{"formula": "Zr3ScO", "sg": "No. 221", "xc": "PET-OMAD-S (machine-learned potential)", "remark": "without LO-TO splitting", "highest-frequency Γ mode without LO–TO splitting [1/cm]": 458}
{"formula": "AlGa4InP6", "sg": "No. 156", "xc": "r2SCAN+SOC", "cell volume per atom [Å³/atom]": 21.2}